{"compound": "a free-standing (201) film of 8 cation layers cut from antipolar orthorhombic (Pbca) ZrO2", "system": "indexed on a 10.1 × 5.3 × 5.1 Å cell, bare", "method": "PBEsol on r²SCAN+rVV10 geometries", "remark": "not checked against measurements", "surface energy (mean of both faces) [J/m2]": 1.44, "energy relative to the bulk monoclinic (P21/c) phase [meV per cation]": 465.0, "energy of the crystal that it was cut from relative to the bulk monoclinic (P21/c) phase [meV per cation]": 41.0, "magnitude of the difference between its faces' vacuum levels [eV]": 0.00}
{"compound": "freestanding (010)-oriented antipolar Pbca HfO₂ thin film with a thickness of 8 cation layers", "system": "Miller indices referred to a 10.0 × 5.2 × 5.0 Å cell, clean surface", "method": "one-shot HSE06 on r²SCAN+rVV10 orbitals and geometries", "remark": "not checked against measurements", "surface energy (mean of both faces) [J/m2]": 1.76, "energy relative to the bulk monoclinic (P21/c) phase [meV per cation]": 402.4, "energy of the crystal that it was cut from relative to the bulk monoclinic (P21/c) phase [meV per cation]": 56.9}
{"compound": "polar o-phase (Pca21) Hf₀.₅Zr₀.₅O₂ (001) film with 2 layers of metal ions and vacuum on both sides", "system": "P ∥ c, alternating Hf/Zr planes, 1 × (OH⁻ on the P+ face, H⁺ on the P− face) adsorbed per 26 Å²", "method": "LDA on r²SCAN+rVV10 geometries", "remark": "not checked against measurements; it may have no barrier to the lower form; only metastable", "surface energy (mean of both faces, relative to the crystal and free H2O at 0 K) [J/m2]": 1.19, "energy relative to the bulk monoclinic (P21/c) phase and free H2O at 0 K [meV per cation]": 1024.7}